Crystal, Space group, Case, Functional, Result
Cd4HgS5(11-20) surface, #160, 8.3 Å film, DFT (r2SCAN), mean distance to the nearest neighbour 2.486 Å; distance between the film's outermost nuclei 6.785 Å; shortest distance between two atoms 2.469 Å
PbSi2C3(100) surface, #44, 6.5 Å film, DFT (PBE), electron affinity 4.75 eV